Within r2SCAN+rVV10, a self-trapped electron in digallium pentatelluride (Ga2Te5) (space group I4/m, #87) (remark: no self-trapped carrier was found) is found to have a trapping energy of 0.00 eV. Ca11Bi10(110) surface (space group I4/mmm, #139) (half a layer of Bi termination above 2 Bi and Ca4Bi2) was studied in r2SCAN+rVV10, where its work function equals 4.45 eV. TaPtS5 (space group Cmcm, #63) was studied in r2SCAN+rVV10, where its volume equals 19.7 Å³/atom. Within hybrid DFT (HSE06), the Ta–Y complex (Ta_Hf–Y_Hf) in o-hafnium oxide (space group Pca21, #29) (remark: some electrons of Ta_Hf–Y_Hf(-6) may be the host's own; Ta_Hf–Y_Hf(-6) may not be converged; some electrons of Ta_Hf(-5) may be the host's own; Ta_Hf(-5) may not be converged) is found to have a binding energy (positive if they attract) (Fermi level at the conduction band's bottom) of -0.40 eV.